According to HSE03, the (11-20) surface of HgZnSe2 in P3m1 (8.3 Å film) has a computed electronic band gap of 1.93 eV.